compound & symmetry & system & theory & remark & result \\
\hline
Ga$_{3}$AgY$_{3}$ (1 0 $\bar{1}$) surface & #12 & - & DFT (r2SCAN) & - & work function Φ 3.33 eV \\
PtSe & #131 & - & r²SCANh & - & ΔE$_{f}$ -0.46 eV per atom \\
Y2Mo3Si4 & Pnma & - & DFT (r2SCAN) & - & ΔE$_{f}$ -0.69 eV per atom \\
MgRuP & Pnma & - & r²SCAN, quasi-harmonic to first order & - & direction-averaged linear expansion coefficient α$_{L}$(300 K) computed with the r2SCAN functional 9.8 ×10⁻⁶ K⁻¹; average linear thermal expansion coefficient from 300 to 1000 K calculated with r2SCAN 10.7 ×10⁻⁶ K⁻¹; average Grüneisen parameter at 300 K (r2SCAN) 1.78; thermal pressure coefficient αK_T at 300 K calculated with r²SCAN 4.52 MPa/K \\
PdCd8Zn7Si16P32 & I-4 & - & DFT (r2SCAN) & - & theoretical density 3.76 g/cm3; decomposition energy (negative if stable) 30 meV per atom; cohesive energy per atom 3.54 eV per atom \\
Zn$_{3}$Te$_{2}$Se & #9 & - & hybrid DFT (HSE06) & - & calculated E$_{g}$ 2.22 eV \\
zinc-blende cadmium monosulfide & #216 & neutral sulfur vacancy & DFT (r2SCAN) & - & total magnetic moment change ΔM upon vacancy formation 0.00 μB \\
Nb$_{4}$TaBa$_{2}$O$_{9}$ & #123 & - & DFT (r2SCAN) & - & volume per atom 13.4 Å^3/atom \\
Ti$_{3}$Ba$_{3}$O$_{8}$ (0 0 1) surface & #12 & - & RPBE & - & H adsorption energy (RPBE) -0.35 eV; N adsorption energy (RPBE) -0.61 eV; RPBE adsorption energy of H relative to that of N 0.26 eV \\
SbAsTeSe$_{2}$ (11$\bar{2}$0) surface & #160 & - & r²SCAN+rVV10 & - & surface formation energy 0.48 J/m² \\
Cd4Zn11TiSe16 & I-42m & - & hybrid DFT (HSE06) & - & calculated E$_{g}$ 0.97 eV \\
Mg$_{8}$LiGe$_{4}$ & #221 & - & r²SCAN+rVV10 & with most of the surface rearranged & elongation of the equilibrium crystal shape 1; Wulff shape flatness 1; fractional area of the dominant set of symmetry-equivalent faces on the Wulff polyhedron 64 %; surface energy weighted by Wulff facet area fractions 0.771 J/m²; formation energy at a particle size of 5 nm -0.159 eV per atom; sphericity (Wulff construction) 0.96 \\
Ti$_{24}$Zn$_{11}$PbO$_{60}$ & #44 & - & DFT (r2SCAN) & - & theoretical density 3.91 g/cm3; decomposition energy (negative if stable) 123 meV per atom; cohesive energy per atom 5.93 eV per atom \\
W$_{8}$Ti & #139 & - & DFT (r2SCAN) & - & ΔE$_{f}$ -0.06 eV per atom \\
SnCdGeAsP & #1 & - & r²SCAN+rVV10 & - & ΔE$_{f}$ -0.10 eV per atom \\
TaSi (1 0 1) surface & #63 & - & DFT (r2SCAN) & - & surface formation energy 1.28 J/m² \\